Formula	Symmetry	System	Theory	Remark	Result
thortveitite-type Cd₂V₂O₇	-	evaluated at temperature T = 300 K	r²SCAN	-	frequency at which the normalised accumulated lattice thermal conductivity reaches 50% 53 1/cm; frequency at which the normalised accumulated lattice thermal conductivity reaches 90% 252 1/cm
SnBrCl	Pnma	holes	HSE06 with spin–orbit coupling	-	Seebeck coefficient at 900 K and a carrier concentration of 1e+18 cm⁻³ 783 μV/K; Seebeck coefficient at 900 K and a carrier concentration of 1e+19 cm⁻³ 584 μV/K; Seebeck coefficient at 900 K and a carrier concentration of 1e+20 cm⁻³ 386 μV/K; Seebeck coefficient at 900 K and a carrier concentration of 1e+21 cm⁻³ 191 μV/K
Pb₃TiO₅	P2₁	-	r²SCAN	-	frequency ω of the strongest infrared-active mode 617 1/cm; intensity of the strongest IR band 1706 km/mol; ΣI_IR 9027 km/mol; highest polar longitudinal optical phonon frequency 777 1/cm
CaZnSbF	P4/nmm	-	r²SCAN	without LO-TO splitting	top zone-centre optical mode 270 1/cm
Ba₂CaIn₂O₆	I4/mmm	p-type carriers	HSE06 with spin–orbit coupling	-	Seebeck coefficient at 900 K and a carrier concentration of 1e+18 cm⁻³ 670 μV/K; Seebeck coefficient at 900 K and a carrier concentration of 1e+19 cm⁻³ 472 μV/K; Seebeck coefficient at 900 K and a carrier concentration of 1e+20 cm⁻³ 277 μV/K; Seebeck coefficient at 900 K and a carrier concentration of 1e+21 cm⁻³ 106 μV/K
Al₂GeO₄F₂	Pnma	electron carriers	HSE06 with spin–orbit coupling	-	Seebeck coefficient at 600 K and a carrier concentration of 1e+18 cm⁻³ -479 μV/K; Seebeck coefficient at 600 K and a carrier concentration of 1e+19 cm⁻³ -284 μV/K; Seebeck coefficient at 600 K and a carrier concentration of 1e+20 cm⁻³ -114 μV/K
NiCr₂GeO₆	R3	-	r²SCAN+U and HSE06	-	highest electromechanical coupling k² in the thickness-shear mode 1.5 %; maximum e_31,f of a clamped film 0.36 C/m²; max. energy harvesting FoM 1.4 GPa
Li₂PO₂N	Cmc2₁	evaluated at temperature T = 600 K	r²SCAN	-	a-axis phonon thermal conductivity κ_ph 6.5 W/(m K); b-direction phonon thermal conductivity k_ph 7.7 W/(m K); κ_ph ∥ c 11 W/(m K)